Task: estimate the DFT-PBEsol result for a neutral beryllium-site vacancy (site 2 of 2) in monoclinic BeZnSe2 (Cm, #8) (32-atom host supercell) (remark: doubtful).
Answer: net spin magnetization integrated over the cell 0.218 μB and largest atomic spin magnetic moment 0.030 μB

Task: estimate the DFT (LDA) result for trigonal Ag2Al7 (11-20) (P-31m, #162) (10.2 Å slab) (remark: doubtful: it includes the strain energy of another functional's geometry).
Answer: γ_surf 1.1 J/m2